compound	method	remark	saddle-point energy for passing through, measured from the free-atom limit [eV]	transition-state energy for passing through the sheet, relative to bulk Li [eV]	transition-state energy for passing through the sheet, relative to an adatom on the pristine sheet [eV]
Li single atom + V_S(top) in free-standing 1T-HfS2 monolayer	r²SCAN+rVV10	this method missed its lab check	-0.33	1.29	2.50